Computed values

A 2D sheet of NiBr2 (bilayer, 0° twist, Br atop Ni) was studied in DFT-LDA, where its net moment equals 0.7 μB/atom.

NaLiTaNbO6 [R3, no. 146] (periodic 1/1 multilayer) was studied in DFT-LDA, where its hole mass (harmonic mean over directions) equals 2.474 m_e.

Within DFT-LDA, a 2D sheet of NbS2 (bilayer, 180° twist, S on top of S) is found to have a work function of 6.3 eV.

Within DFT-LDA, a sheet of Bi2Se3 (two layers, parallel, Se over a deeper Se) is found to have a binding energy of the two layers of 0.289 J/m².

Within SCAN, a 2D sheet of SbNbC2 (remark: doubtful) is found to have an electron affinity of 5.2 eV.

A 2D sheet of TiSeTe (bilayer, parallel stacking, Se over Se) was studied in DFT-LDA (remark: doubtful), where its work function equals 5.0 eV.

Within DFT-LDA, Ta2AsP [Imm2, no. 44] (remark: doubtful: it includes the strain energy of another functional's geometry) is found to have an energy of formation of -0.8 eV/atom.

Within DFT (PBE), MgZnCd2Se4 [Pc] (2 + 2 superlattice) is found to have an energy of formation of -0.8 eV/atom.